Simulation summary

| formula | space group | system | theory | remark | result |
|---|---|---|---|---|---|
| TaIr5 intermetallic | Cmmm | +0.75% biaxial strain in the (001) plane | SevenNet-0 (machine-learned potential) | - | volume 15 Å³/atom |
| Cu2HfS3 | C2/m | - | vdW-DF3-opt2 | doubtful: it includes the strain energy of another functional's geometry | energy of formation -1.0 eV/atom |
| cadmium mercury tin selenide (Cd3HgSn4Se4) | P3m1 | - | DFT-HSE06 | doubtful: this method may have relaxed the cell to another structure than the given one | volume 29 Å³/atom |
| Co4Pd3Pt intermetallic | I4/mmm | - | DFT-PBEsol | - | density of states within about 0.4 eV of the Fermi level 1.204 states/eV per atom; spin polarisation near the Fermi level -68.19 %; shear modulus (Hill average) 106.4 GPa; Young's modulus (Hill average) 275.0 GPa; highest zone-centre vibration of the computed cell 268.7 cm⁻¹; largest spin moment on one atom 1.893 μB |
| thallium scandium fluoride (TlScF6) | R-3 | at 15 GPa | mBJ | - | calculated band gap 6.5 eV |
| La3Zn2Ga intermetallic | P4/mmm | - | DFT-PBEsol | - | density of states within about 0.4 eV of the Fermi level 0.899 states/eV per atom |
| TaNb2Si3C6 | P3m1 | - | DFT-r2SCAN | - | calculated band gap 0.0 eV |
| calcium magnesium selenide (Ca2MgSe3) | Immm | - | DFT-r2SCAN | - | calculated band gap 2.8 eV |
| Cu3NbSe2Te2 | Cmm2 | - | GW (G₀W₀@r2SCAN) | - | calculated band gap 1.7 eV |
| ZrHf2SSe5 | P3m1 | -1.5% uniaxial strain along [11-20] | DFT-HSE06 | - | calculated smallest direct gap 1.522 eV |
| IrSiGe | Pmn2_1 | - | DFT-r2SCAN | - | density 9.911 g/cm³; mean distance to the nearest neighbour 2.416 Å; lattice constant a 2.862 Å; lattice constant b 5.937 Å; lattice constant c 5.776 Å; mean distance from Ge to its 6 nearest neighbours 2.639 Å |
| Mg3ZnZr4Bi4 intermetallic | I4mm | - | DFT (LDA) | - | density of states within about 0.4 eV of the Fermi level 0.452 states/eV per atom |
| FeNi5 intermetallic | Cmmm | - | MACE-MPA-0 (machine-learned potential) | - | energy of formation -0.1 eV/atom |
| cesium actinium fluoride (CsAcF4) | P4/mmm | +2% uniaxial strain along [001] | DFT-r2SCAN | - | mean transverse strain -0.412 % |
| Li4BaBi2 intermetallic | R-3m | - | DFT-PBEsol | - | bulk modulus 28 GPa |
| sodium mercury gallium telluride (NaHg2GaTe4) | I-42m | - | DFT-PBEsol | - | elastic constant C44 6.89 GPa; Poisson's ratio (Hill average) 0.398; longitudinal speed of sound in a polycrystal 2.644 km/s; transverse speed of sound in a polycrystal 1.088 km/s; elastic Debye temperature 113.1 K |
| calcium magnesium selenide (CaMgSe2) | R-3m | - | WC | - | calculated band gap 2.3 eV |
| strontium platinum magnesium silicide (SrPtMg2Si) | I4mm | - | DFT-HSE06 | - | density of states within about 0.2 eV of the Fermi level 0.299 states/eV per atom |
| Mg2ScTaO6 | R3 | +0.75% biaxial strain in the (0001) plane | HSEsol | - | calculated band gap 6.0 eV |
| mercury zinc tin antimonide (HgZnSn2Sb4) | I-4 | +4.5% shear strain between [110] and [001] | DFT-r2SCAN | without LO-TO splitting | top optical phonon 188 cm-1 |
| Tl2Au2Se3S | Amm2 | - | DFT-r2SCAN | - | volume 27 Å³/atom |
| Se2S | C2 | +1.2% biaxial strain in the (010) plane | MACE-MPA-0+D3(BJ) (machine-learned potential) | - | energy relative to the unstrained cell 0.843 meV/atom; mean in-plane stress, positive in tension 0.387 GPa |
| K2Li2TiSe4 | C222 | - | DFT (LDA) | doubtful | mean electron mass 1.31 m_e |
| Ti4PAsBi2 | P2/m | - | DFT-HSE06 | - | volume 19 Å³/atom |